DFT results

r2SCAN+rVV10 run on fluorine-passivated β-Ga2O3(010) with 11.6 fluorine atoms per nm², ligand transfer F* + BCl3 → Cl* + BFCl2, which hands Cl to a top Ga atom (originally bonded to 3 F and 2 O; already with 1 Cl in place of as many F), 1.37 nm² supercell (remark: the ligand ends on another atom; the surface is metastable, as it has a lower form) finished: Cl-Ga distance in the product between the atoms that were meant to bond = 3.51 Å